Calculations on BaNiIr2 [R3m] with r2SCAN yield a D_calc of 10.65 g cm⁻³, a formation energy ΔEcp relative to the most competing phases of 65 meV atom⁻¹, an atomization energy per atom of 5.44 eV per atom and a density of states at the Fermi level of 0.65 per eV per atom.